Computed values

Q: What does B2GP-PLYP-D3(BJ)//ωB97X-D3(BJ) give for the gas-phase dissociative electron attachment e⁻ + Sc(NH2)(NEtMe)2 → Sc(NEtMe)2 + NH2⁻ (remark: not checked against measurements)?
A: The thermochemical threshold at 0 K is 3.68 eV.

Q: What does DFT (r2SCAN) give for an O atom (bonded to 2 In and 2 Zn; 3.51 Å from the defect) at an O vacancy holding one H (charge -1; as H on metal; the missing O was bonded to 5 Zn; nearest metals Zn at 1.8 Å, Zn at 1.9 Å, Zn at 2.1 Å, Zn at 2.2 Å and Zn at 2.3 Å) in amorphous In-Zn oxide (In:Zn = 1:2) (remark: such values missed their lab check; a learned potential made the glass; it may ionize in a larger cell; metals trap two of the electrons, and in HSE06 such forms are almost never as stable as charge +1)?
A: The C_Q(¹⁷O) is -3.51 MHz and the asymmetry parameter η of the electric field gradient tensor is 0.39.